DFT results

formula; space group; theory; electron effective mass [m_e]
magnesium cadmium zinc telluride (Mg2Cd3ZnTe6); C222, No. 21; r2SCAN meta-GGA; 0.14